CrPt2 in Immm, no. 71 by SevenNet-0 (machine-learned potential) (remark: not the ground state; doubtful: it relaxed to a cell whose proportions differ from the given one's by over 8%) => lowest zone-center optical phonon frequency (negative if imaginary) 84.43 cm⁻¹
InSeBr (indium selenide bromide) in P63mc, no. 186 by rev-vdW-DF2 => lowest zone-center optical phonon frequency (negative if imaginary) 18.63 cm⁻¹
Zr2BC in Cmcm, no. 63 by GGA-PBEsol => lowest zone-center optical phonon frequency (negative if imaginary) 117.1 cm⁻¹
Nb3Al4 in I4/mmm, no. 139 by PET-OMAD-S (machine-learned potential) => lowest zone-center optical phonon frequency (negative if imaginary) 100.9 cm⁻¹
Hf2Mg2C in R-3m, no. 166 by r2SCAN meta-GGA => lowest zone-center optical phonon frequency (negative if imaginary) 34.60 cm⁻¹
ordered Hg0.4Zn0.6Te in R3m, no. 160 by PET-MAD-S 1.6 (machine-learned potential) => lowest zone-center optical phonon frequency (negative if imaginary) 19.44 cm⁻¹
ZnHfO3 in R-3, no. 148 by MACE-MPA-0 (machine-learned potential) => lowest zone-center optical phonon frequency (negative if imaginary) 102.8 cm⁻¹
MgHfZn in P4/nmm by GGA-PBEsol => lowest zone-center optical phonon frequency (negative if imaginary) 88.22 cm⁻¹
C7H6N4Se in P-1, no. 2 by rVV10 => lowest zone-center optical phonon frequency (negative if imaginary) 35.88 cm⁻¹
Mg2Y2O5 in P63/mmc, no. 194 by MACE-MPA-0 (machine-learned potential) => lowest zone-center optical phonon frequency (negative if imaginary) 47.33 cm⁻¹
LiLaSe2 in R-3m, no. 166 by MACE-MPA-0+D3(BJ) (machine-learned potential) => lowest zone-center optical phonon frequency (negative if imaginary) 120.2 cm⁻¹
InAlSb2 in R3m, +2% biaxial strain in the (0001) plane, other dimensions held by rev-vdW-DF2 => lowest zone-center optical phonon frequency (negative if imaginary) 37.69 cm⁻¹
Pd7Cu in Fmmm, no. 69 by GFN1-xTB (tight binding) => lowest zone-center optical phonon frequency (negative if imaginary) 70.73 cm⁻¹
Cd2HgO3 in Imm2 by MACE-MPA-0 (machine-learned potential) => lowest zone-center optical phonon frequency (negative if imaginary) 33.85 cm⁻¹
In2S2Te in Immm by SevenNet-l3i5 (machine-learned potential) => lowest zone-center optical phonon frequency (negative if imaginary) -43.86 cm⁻¹
RbPrTe2 in R-3m, no. 166 by SevenNet-0 (machine-learned potential) => lowest zone-center optical phonon frequency (negative if imaginary) 45.52 cm⁻¹
Cs4HClBr2 in P2/m, no. 10 by GGA-PBEsol => lowest zone-center optical phonon frequency (negative if imaginary) 26.15 cm⁻¹, mean clamped-ion dielectric constant 2.720, polarization-averaged long-wavelength refractive index 1.649
MnCo2Ni in P4/mmm, no. 123 by GGA-PBEsol (remark: not the ground state; doubtful) => lowest zone-center optical phonon frequency (negative if imaginary) 176.7 cm⁻¹
C31H16Br2N9 in P-1, no. 2 by PET-OMAD-S+D3(BJ) (machine-learned potential) => lowest zone-center optical phonon frequency (negative if imaginary) -49.02 cm⁻¹
MgAgHg2Te4 in Ama2, no. 40 by PET-MAD-S 1.6 (machine-learned potential) => lowest zone-center optical phonon frequency (negative if imaginary) 16.52 cm⁻¹
Mn4FePt3 in Pmmm, no. 47 by SevenNet-l3i5 (machine-learned potential) (remark: doubtful: it relaxed to a cell whose proportions differ from the given one's by over 8%) => lowest zone-center optical phonon frequency (negative if imaginary) -56.56 cm⁻¹
LiNdSe2 in R-3m, no. 166 by SevenNet-0 (machine-learned potential) => lowest zone-center optical phonon frequency (negative if imaginary) 99.28 cm⁻¹
TiV3Sn2Ge2 in P3m1, no. 156 by PET-OMat-S (machine-learned potential) => lowest zone-center optical phonon frequency (negative if imaginary) 86.30 cm⁻¹
Al2AgCu4 in R3m, no. 160 by SevenNet-0 (machine-learned potential) => lowest zone-center optical phonon frequency (negative if imaginary) 40.35 cm⁻¹